HSE06 run on TiMo2TaS8 [P-6m2], Fe replacing Mo, 1 in 6 (remark: doubtful: the cells may be in different spin or electronic states, so their differences needn't come from the stated change) finished: density of states within about 0.4 eV of the Fermi level = 0.205 states/eV per atom
HSE06 run on Y3GaO [Cmcm] finished: density of states within about 0.4 eV of the Fermi level = 0.537 states/eV per atom
PBEsol run on MnFeAs [P-62m], (10-10) face, 5.4 Å film finished: work function = 4.41 eV
PBEsol+D3(BJ) run on Ag4Au4Sn [Imm2] (remark: doubtful: it includes the strain energy of another functional's geometry) finished: formation energy = -0.04 eV/atom